First-principles data

InTe (indium(II) telluride) (space group No. 194), under uniaxial strain of +1.6% in the [11-20] direction / CHGNet 0.3.0+D3(BJ) (machine-learned potential) (remark: without LO-TO splitting) / ω_max(Γ): 175 cm^-1